Computed values

## Fe3Al2Ge3 [P-1]
r2SCAN results
4p orbital population per Ge atom (occupied states): 2.8
Ge 4p-band center vs. E$_{F}$ (occupied states): -4.40 eV

## RhSi$_{3}$As$_{2}$ [P1, no. 1]
r2SCAN results
4d orbital population per Rh atom (occupied states): 8.3
rhodium 4d band centre (filled states only, valence band top at zero): -2.98 eV
3p orbital population per Si atom (occupied states): 2.6
silicon 3p band centre (filled states only, valence band top at zero): -3.65 eV
4s orbital population per As atom (occupied states): 1.5
arsenic 4s band centre (filled states only, valence band top at zero): -11.06 eV